crystal, symmetry, functional, volume [Å³/atom]
monoclinic Zr2CuLiS4, "C2/m, #12", r²SCAN, 17.1